Computed values

- ordered Mg0.25Zn0.75O (P-43m, No. 215): rigid-ion Morse (force field) atomic volume 11.8 Å^3/atom
- InGaSSe (P-6m2), neutral Ga interstitial, 32-atom cell, from the pure elements: LDA (remark: doubtful: it includes the strain energy of another functional's geometry) E_form 0.96 eV
- SrIr2 (Fd-3m), neutral Ir vacancy, 24-atom cell: PBEsol density of states N(E) averaged over approximately EF ± 0.4 eV 0.915 states/eV per atom
- MoN (P63/mmc), S substituting for N, 1 in 16: PBEsol density of states N(E) averaged over approximately EF ± 0.4 eV 0.467 states/eV per atom